Computed values

r²SCAN run on CaPb(CO3)2 (space group P21/c) finished: net magnetization = 0.0 μB per atom
r2SCAN+rVV10 run on Ga2TaSe5 (space group P-1) finished: net magnetization = 0.0 μB per atom